DFT results

With HSE06, we obtain for orthorhombic W2PtAg [Amm2, #38] a density of states within about 0.2 eV of the Fermi energy of 0.658 states/eV per atom.
Calculations on La2MgZnN [P4/mmm] (at 3 GPa) with HSE06 yield a density of states within about 0.2 eV of the Fermi energy of 0.546 states/eV per atom.
Calculations on orthorhombic ordered Zr0.25Ti0.75 [Cmcm, #63] with HSE12s yield a density of states within about 0.2 eV of the Fermi energy of 0.668 states/eV per atom.
With optB88-vdW, we obtain for hexagonal magnesium germanide [P-62m, #189] a density of states within about 0.2 eV of the Fermi energy of 0.220 states/eV per atom.
Calculations on SrIn4 [I4/mmm] (on the lattice of KIn4) with r²SCAN yield a density of states within about 0.2 eV of the Fermi energy of 0.265 states/eV per atom, an orientationally averaged unscreened plasma frequency of 4.425 eV, an ωp (basal plane) of 5.050 eV, an intraband plasma frequency ωp (E ∥ c) of 2.785 eV, an orientation-averaged ρλ product of 24.72 10⁻¹⁶ Ω m² and a ρ0λ within the basal plane of 19.58 10⁻¹⁶ Ω m².
Calculations on tetragonal NbPd6Zn [P4/mmm, #123] with r²SCAN yield a density of states within about 0.2 eV of the Fermi energy of 0.397 states/eV per atom.
With LDA, we obtain for TaW3N4 [Amm2] a density of states within about 0.2 eV of the Fermi energy of 0.451 states/eV per atom.
Calculations on orthorhombic ScInZr2B4 [Cmmm, #65] with PBEsol yield a density of states within about 0.2 eV of the Fermi energy of 0.664 states/eV per atom.
With MS2, we obtain for tetragonal BaHgGa2Al [I-4m2, #119] a density of states within about 0.2 eV of the Fermi energy of 0.300 states/eV per atom.
Calculations on tetragonal SrPtZnAl2 [I4mm, #107] with HSE06 yield a density of states within about 0.2 eV of the Fermi energy of 0.449 states/eV per atom, a Hill shear modulus of 31.44 GPa, an aggregate Young's modulus Y (VRH) of 81.84 GPa, an elastic modulus C11 of 99.09 GPa, an elastic modulus C12 of 41.44 GPa and an elastic modulus C13 of 57.96 GPa.
With PBEsol+SOC, we obtain for tetragonal Zr2PdAu [P4/mmm, #123] a density of states within about 0.2 eV of the Fermi energy of 0.964 states/eV per atom and a mean Fermi speed of 5.096 10⁵ m/s.
With WC, we obtain for rhombohedral CrMo3Ru2 [R-3m, #166] (remark: doubtful) a density of states within about 0.2 eV of the Fermi energy of 0.712 states/eV per atom.
Calculations on SrIrO3 [Imma] with LDA yield a density of states within about 0.2 eV of the Fermi energy of 0.730 states/eV per atom.
Calculations on Mo2PtAg [Pmm2] with BEEF-vdW yield a density of states within about 0.2 eV of the Fermi energy of 0.623 states/eV per atom and a mean Fermi speed of 3.839 10⁵ m/s.
Calculations on trigonal Pt3Cd2Cu [P-3m1, #164] with r²SCAN yield a density of states within about 0.2 eV of the Fermi energy of 0.513 states/eV per atom, an orientationally averaged unscreened plasma frequency of 6.688 eV, an ωp (basal plane) of 6.816 eV, an intraband plasma frequency ωp (E ∥ c) of 6.424 eV, an orientation-averaged ρλ product of 8.421 10⁻¹⁶ Ω m² and a ρ0λ within the basal plane of 7.474 10⁻¹⁶ Ω m².
Calculations on cubic Ti3Zn [Pm-3n, #223] with vdW-DF-C09 yield a density of states within about 0.2 eV of the Fermi energy of 1.003 states/eV per atom.
Calculations on V2AgPd5 [I4/mmm] with PBEsol (remark: not the ground state) yield a density of states within about 0.2 eV of the Fermi energy of 1.133 states/eV per atom, a spin polarization near the Fermi level of 93.04 %, a Hill shear modulus of 87.40 GPa, an aggregate Young's modulus Y (VRH) of 228.0 GPa, an elastic modulus C11 of 322.7 GPa and an elastic modulus C12 of 98.54 GPa.
Calculations on orthorhombic IrAgIn2 [Pmmm, #47] with BLYP yield a density of states within about 0.2 eV of the Fermi energy of 0.339 states/eV per atom and a mean Fermi speed of 7.919 10⁵ m/s.
With rMS-RPBEl, we obtain for HfPd6Cd [P4/mmm] a density of states within about 0.2 eV of the Fermi energy of 0.755 states/eV per atom.
Calculations on rhombohedral Sr2CuZn [R3m, #160] (lattice parameters set to Sr2PtZn values) with PBEsol yield a density of states within about 0.2 eV of the Fermi energy of 0.679 states/eV per atom and a mean Fermi speed of 4.968 10⁵ m/s.
With rVV10, we obtain for TaMo2S2Se4 [P3m1] a density of states within about 0.2 eV of the Fermi energy of 0.526 states/eV per atom, a Hill shear modulus of 27.75 GPa, an aggregate Young's modulus Y (VRH) of 69.43 GPa, an elastic modulus C11 of 139.1 GPa, an elastic modulus C12 of 15.73 GPa and an elastic modulus C13 of 25.00 GPa.
Calculations on tetragonal LaCuTe [P4/nmm, #129] (lattice parameters set to LaAuTe values) with WC yield a density of states within about 0.2 eV of the Fermi energy of 0.202 states/eV per atom.
Calculations on orthorhombic HfSeH2 [Pmn2_1, #31] (ε = +2% along [100], all other strain components zero) with LDA yield a density of states within about 0.2 eV of the Fermi energy of 0.008 states/eV per atom.
With N12, we obtain for SrCu2Cd [R-3m] a density of states within about 0.2 eV of the Fermi energy of 0.443 states/eV per atom and a mean Fermi speed of 7.716 10⁵ m/s.